Simulation summary

Q: What does r²SCAN+SOC give for free holes in triclinic Sr₂Sn(Se₄)(OH)₆·6H₂O in P1̄ (remark: The undoped crystal's own electrons and holes change the coefficient by 10 μV/K or more up to 10¹⁸ per cm³ at 600 K and up to 10¹⁹ at 900 K, and the second set's often at heavier doping and lower temperature too. Those values, of which some even have their sign reversed, hang on the gap, and on giving electrons and holes the same relaxation time. r2SCAN usually makes a gap too narrow. HSE06 gives these bands a gap of 1.45 eV)?
A: The peak relaxation-time-normalized power factor at room temperature is 7.9 ×10¹⁰ W/(m K² s), the peak relaxation-time-normalized power factor at 600 K is 13 ×10¹⁰ W/(m K² s) and the peak relaxation-time-normalized power factor at 900 K is 14 ×10¹⁰ W/(m K² s).

Q: What does r²SCAN+SOC give for electrons in LuVO4 in Cmcm?
A: The peak relaxation-time-normalized power factor at room temperature is 4.9 ×10¹⁰ W/(m K² s), the peak relaxation-time-normalized power factor at 600 K is 12 ×10¹⁰ W/(m K² s) and the peak relaxation-time-normalized power factor at 900 K is 19 ×10¹⁰ W/(m K² s).

Q: What does r²SCAN+SOC give for n-type conduction in monoclinic silver cyanate in P2₁/m?
A: The peak relaxation-time-normalized power factor at room temperature is 9.0 ×10¹⁰ W/(m K² s), the peak relaxation-time-normalized power factor at 600 K is 29 ×10¹⁰ W/(m K² s) and the peak relaxation-time-normalized power factor at 900 K is 51 ×10¹⁰ W/(m K² s).

Q: What does r²SCAN+SOC give for n-type conduction in monoclinic NaScSi₂O₆ in C2/c (remark: The electrons are so heavy that they may hop rather than move in bands, which the calculation assumes)?
A: The peak relaxation-time-normalized power factor at room temperature is 13 ×10¹⁰ W/(m K² s), the peak relaxation-time-normalized power factor at 600 K is 18 ×10¹⁰ W/(m K² s) and the peak relaxation-time-normalized power factor at 900 K is 18 ×10¹⁰ W/(m K² s).